Computed values

- Mo4Nb2Ta3 in P-3m1, with the lattice vectors of Nb2W3Mo4: HISS theoretical band gap 0.00 eV
- MoSe2Te2Zr in P2/m: rVV10 theoretical band gap 0.00 eV
- CrMoO6 in P4/mmm, at 7.5 GPa: r2SCAN+rVV10 theoretical band gap 0.00 eV
- AlAsCsH in P3m1: PBEsol theoretical band gap 1.86 eV
- Li2MoTe4 in I-42m: r2SCAN+rVV10 theoretical band gap 0.29 eV
- Cs4KCuO2Se in P4/mmm: evGW0@r2SCAN theoretical band gap 2.15 eV
- InLaS2 in R-3m, biaxial ε∥ = +3%, (0001) plane: TASK theoretical band gap 2.61 eV
- As2In7P5 in I-4m2: HSE06 theoretical band gap 1.06 eV
- AlAu3O6 in C2/m, +1% axial strain in the [010] direction: PBEsol theoretical band gap 0.88 eV
- AlCu3In2Rh6 in C2/m: PBEsol theoretical band gap 0.00 eV
- Hf2Pd3Si4 in P-3m1: r2SCAN theoretical band gap 0.00 eV
- Ge3Cl8 in F-43c, at 6 GPa: rVV10 theoretical band gap 3.17 eV
- HfS3SeTi in Cm: r2SCAN+D3(BJ) theoretical band gap 0.35 eV
- CrO (chromium monoxide) in P4_2/mmc: HSE06 theoretical band gap 3.11 eV
- Mo2Nb3Ru in Cmmm, biaxial ε∥ = +0.75%, (001) plane: PBEsol theoretical band gap 0.00 eV
- Ag5ClTe2 in C2/m, with the lattice vectors of Ag5Se2Cl: PBEsol (remark: doubtful: it relaxed to a cell whose proportions differ from the given one's by over 8%) theoretical band gap 0.00 eV